Computed values

* wurtzite AlN in P63mc, Si on Al's site, charge -1, Cs symmetry: r2SCAN ⟨d(Si–N)⟩ over 3 N neighbors of the defect Si 1.808 angstrom, net μ_spin 0 μB